Computed values

TaLiN₂ (I4₁/amd) by DFT-r2SCAN -> total magnetic moment per atom 0.0 μB per atom
NiICl (I4/m) by r2SCAN+rVV10 -> maximum local magnetic moment 1.47 μ_B, spontaneous magnetization 0.00 T, E(lowest non-FM order) − E(FM) -37 meV per magnetic atom
Pa₂SrRbO₆ (P2₁/m) by DFT-r2SCAN -> mass density 7.30 g cm⁻³, atomization energy per atom 6.65 eV atom⁻¹, Fermi-level density of states 1.00 per eV per atom
ZnCd₃S₄ (P4̄3m) by DFT-r2SCAN -> mass density 4.63 g cm⁻³, formation energy with respect to competing phases 13 meV per atom, atomization energy per atom 2.90 eV atom⁻¹
serrabrancaite (MnPO₄·H₂O) by r2SCAN+U+rVV10 -> maximum spin polarization of the current over all directions 0.0 %, max. AM spin splitting 0.00 eV, average AM spin splitting 0.000 eV, altermagnetic (AM) stabilisation energy ΔE = min(E_non-AM) − min(E_AM) -3.6 meV per magnetic atom
PdSe₆Br₂ (P1̄) by optB86b-vdW -> total magnetic moment per atom 0.0 μB per atom
CoNb₂B₂ (P4/mbm) by DFT-r2SCAN -> total magnetic moment per atom 0.4 μB per atom
PdLu₂P₂ (P6₃/mmc) by DFT-r2SCAN -> total magnetic moment per atom 0.0 μB per atom
Os₂Nb₄B₃ (Pmma) by DFT-r2SCAN -> total magnetic moment per atom 0.0 μB per atom
Li₃AsF₆ (C2/m) by DFT-r2SCAN -> computed E_g 4.2 eV
Mg₆As₂O₁₁ (P1̄) by DFT-PBE -> B_0 119 GPa
TaNa₃O₄ (C2/c) by DFT-r2SCAN -> total magnetic moment per atom 0.0 μB per atom